Task: estimate the HSE06 result for InGa$_{2}$AlAs$_{4}$ in No. 115.
Answer: computed smallest direct gap 1.266 eV

Measurements on unstrained AgAlSe2 (chalcopyrite, I-42d) find a band gap of 2.55 eV.
Task: estimate the WC result for AgAlSe$_{2}$ in No. 115 (+1.5% biaxial strain in the (001) plane, other dimensions held).
Answer: computed smallest direct gap 0.566 eV

Task: estimate the HSE06+D3(BJ) result for LiS$_{8}$ in No. 12.
Answer: lowest optical phonon at the zone centre (negative if imaginary) -152.9 cm⁻¹

Task: estimate the PBE0-1/3+SOC result for FrBiBr$_{6}$ in No. 148 (+2.25% biaxial strain in the (11-20) plane, other dimensions held).
Answer: computed band gap 2.50 eV